According to r²SCAN, PbY2CdO6 (space group R3) has a distance to the next valence band of 0.00 eV.
At the r2SCAN + spin-orbit coupling level, AgICl2 (space group #12) shows a valence spin splitting of 0.00 meV, a valence spin splitting coefficient α of 0.00 eV Å, a conduction spin splitting of 0.00 meV and a conduction spin splitting coefficient α of 0.00 eV Å.
At the r2SCAN+rVV10 level, C29H29NO8S2 (space group #1) shows an energy above hull of 226 meV/atom, a cohesive energy of 4.93 eV/atom and a density of 1.44 g/cm³.
According to HSE, thallium chloroplatinate (Tl2PtCl6) (space group #225) has a calculated least direct gap of 2.60 eV, a calculated band gap with spin-orbit coupling of 2.55 eV and a calculated least direct gap with spin-orbit coupling of 2.62 eV.
At the r2SCAN+rVV10 level, FrBaTaS4 (space group #11) shows an electrons per atom (filled shells, Ba 5p) of 6.0, a band centre from the valence band top (filled shells, Ba 5p) of -11.98 eV, an electrons per atom (filled shells, Ta 5d) of 3.7, an electrons per atom (filled shells, S 3p) of 4.8 and a band centre from the valence band top (filled shells, S 3p) of -1.61 eV.
According to r²SCAN, HfTa4Fe5 (space group #123) has an absorption of a small sphere in water (400 to 700 nm) of 10 μm²/μm³ and an absorption of a small sphere in water (700 to 1350 nm) of 5.0 μm²/μm³.
According to r2SCAN+rVV10 shifted to the HSE06 gap, C15H14N2O6 (space group #2) has an onset of direct absorption at 1 per μm of 3.14 eV, a calculated onset above band gap of 0.12 eV, an onset of direct absorption at 10 per μm of 3.90 eV, a direct absorption at 589 nm of 0.00 per μm and an efficiency of an ideal solar cell 0.5 μm thick by direct absorption of 2.3 %.
At the r²SCAN level, Pb2LaF11 (space group #72) shows a nearest neighbours (Pb–F) of 2.09 Å and a nearest neighbours (La–F) of 2.42 Å.
At the r²SCAN level, HfTiAg4 (space group #123) shows a volume of 17.7 Å³ per atom.
At the r²SCAN level, NaBi2RhO6 (space group #146) shows an energy of formation of -1.22 eV per atom.
According to r²SCAN, Sc3Pd2Zn4 (space group #12) has a unscreened plasma energy of free electrons of 2.84 eV, a least unscreened plasma energy over polarisations of 2.34 eV, a lowest plasmon of 12.52 eV, a plasmonic quality −ε1/ε2 at 633 nm of 0.00, a sunlight absorbed by an opaque piece of 44 % and a daylight through a 10 nm film of 27 %.
According to r²SCAN, Cu2NiPS4 (space group #82) has an electron mass (in the ab plane) of 4.9 m_e and an electron mass (along c) of 1.8 m_e.
According to r²SCAN, Sr2Pd2Sn (space group #15) has an interband ε2 (3 eV) of 7.2 and an interband ε2 (5 eV) of 4.7.
According to r²SCAN, CePtSnH2 (space group #194) has a site moments (Ce) of 0.94 μB.
According to HSE, Cd(BF4)I (space group #12) has a calculated least direct gap of 4.37 eV, a calculated band gap with spin-orbit coupling of 4.06 eV and a calculated least direct gap with spin-orbit coupling of 4.17 eV.
According to r2SCAN+rVV10, the 99Ru Mössbauer spectrum of CsK2RuCl8 (space group P2/m) has an isomer shift against Ru metal (Ru) of -0.39 mm/s, a quadrupole coupling (Ru) of 1.60 mm/s, a field gradient Vzz (Ru) of 20.6 ×10²¹ V/m² and a field gradient's asymmetry (Ru) of 0.05.
According to r²SCAN, Sr2AgSn5 (space group #107) has a mean Bader charge (Sr) of 1.36 e, a mean Bader charge (Ag) of -0.59 e and a mean Bader charge (Sn) of -0.43 e.
At the r²SCAN level, SrCaAg2 (space group #123) shows a mean Bader basin volume (Sr) of 21.7 Å³, a mean Bader basin volume (Ca) of 15.1 Å³ and a mean Bader basin volume (Ag) of 36.2 Å³.
According to r²SCAN, Ni6AlGe (space group #123) has an elastic constant (C11) of 368 GPa, an elastic constant (C12) of 99.1 GPa, an elastic constant (C13) of 162 GPa, an elastic constant (C33) of 306 GPa, an elastic constant (C44) of 133 GPa and an elastic constant (C66) of 71.0 GPa.
According to r2SCAN+U shifted to the HSE06 gap, Fr2MoF5 (space group P4/mmm) has an onset of direct absorption at 1 per μm of 4.87 eV, a calculated onset above band gap of 1.25 eV, an onset of direct absorption at 10 per μm of 4.91 eV, a direct absorption at 589 nm of 0.00 per μm and an efficiency of an ideal solar cell 0.5 μm thick by direct absorption of 0.0 %.
According to r²SCAN, Zr4SnC3 (space group #194) has a resistivity times mean free path along worst axis of 21.9 ×10⁻¹⁶ Ω m².
At the r²SCAN level, AuSc6Se5 (space group #12) shows a reflectance (450 nm) of 34 %, a reflectance (550 nm) of 41 %, a reflectance (633 nm) of 50 % and a reflectance (650 nm) of 52 %.
According to r²SCAN, Ag4GaAl3 (space group #12) has an elastic constant (C11) of 187 GPa, an elastic constant (C12) of 67.2 GPa, an elastic constant (C13) of 60.7 GPa, an elastic constant (C22) of 117 GPa, an elastic constant (C23) of 93.2 GPa and an elastic constant (C33) of 124 GPa.
According to r²SCAN, TiMnIrGa (space group #119) has a mean Bader charge (Ti) of 1.38 e, a mean Bader charge (Mn) of 0.41 e, a mean Bader charge (Ir) of -1.88 e and a mean Bader charge (Ga) of 0.09 e.